Simulation summary

compound & space group & case & theory & remark & substitution energy [eV] \\
\hline
GaP (gallium phosphide) & R3m, No. 160 & substitutional Zn on the Ga site, biaxial ε$_∥$ = +1.6% on (111), doping level 1/16 & PET-OMAD-S (machine-learned potential) & - & 0.73 \\
Ga$_3$InP$_4$ & R3m, No. 160 & substitutional Hg on the Ga site (site 3 of 3), +3% (0001) biaxial strain ({111} of the parent cubic lattice), 1 out of 12 replaced & GGA-PBEsol & - & 1.59 \\
ZrAs$_2$ (zirconium diarsenide) & Pnma, No. 62 & substitutional Bi on the As site (7-fold site), 1 of 16 replaced & r²SCAN & doubtful: it includes the strain energy of another functional's geometry & 1.50 \\
Ge3SiO8 & C2 & Sb substituting for Ge (site 2 of 2), 1 in 6 & GGA-PBEsol & - & 2.37 \\